TiSi2 (Fddd), randomly placed Co atoms on Ti sites, 11.9 per 100 lattice sites, or 36% of the Ti sites; DFT-PBEsol; smallest nearest-neighbour separation between cobalt atoms 2.88 Å; d_min(Co–Ti) 2.83 Å; d_min(Co–Si) 2.26 Å; smallest nearest-neighbour separation between titanium atoms 2.97 Å; d_min(Ti–Si) 2.44 Å; smallest nearest-neighbour separation between silicon atoms 2.36 Å